With r2SCAN, we obtain for CeRhAl4Si2 in P4/mmm a calculated density of 4.74 g/cm^3, an E_hull (compound itself excluded from the hull) of -51 meV/atom, a cohesive energy of 4.81 eV/atom and a density of states at the Fermi level of 0.31 per eV per atom.